Computed values

Within DD-PBE0 on HSE06 geometries, the vacancy-titanium pair (V_{Hf}–Ti_{Hf}) in zircon-type hafnium silicate (charge -1, spin 1/2, about C1 symmetry, nucleus: Ti with 7 O at 1.81 to 2.15 Å, part of the defect, 4.0 Å from the atom with the most spin) (remark: not checked against measurements; this charge is never the stable one) is found to have an e²qQ/h of ⁴⁷Ti of -50.8 MHz.
Within PBEsol on HSE06 geometries, Au on Ti's site in tetragonal SrTiO3 in I4/mcm (charge -2, spin 1/2, about C1 symmetry, nucleus: Ti with 6 O at 1.84 to 2.07 Å, 3.87 Å from the atom with the most spin) (remark: not checked against measurements; this charge is never the stable one; some of the distortion may be the host's own) is found to have an e²qQ/h of ⁴⁷Ti of -25.5 MHz.
Within DFT-HSE06, the titanium-chlorine pair (Ti_{Si}–Cl_{C}) in 4H-silicon carbide in P6_3mc (4H polytype, charge +2, spin 1/2, on the quasi-cubic site of C and the quasi-cubic site of Si, about Cs symmetry, nucleus: Ti with 4 C at 1.96 to 2.34 Å, 1 Cl at 2.42 Å and 1 Si at 2.62 Å, part of the defect and with the most spin) (remark: not checked against measurements) is found to have an e²qQ/h of ⁴⁷Ti of 51.6 MHz and an EFG asymmetry parameter η of 0.52.
The hydrogen-titanium pair (H_{i}–Ti_{Al}) in w-aluminum nitride (charge -1, spin 1/2, about Cs symmetry, nucleus: Ti with 1 H at 1.73 Å and 4 N at 1.99 to 2.13 Å, part of the defect and with the most spin) was studied in PBEsol on HSE06 geometries (remark: not checked against measurements), where its e²qQ/h of ⁴⁷Ti equals -53.7 MHz.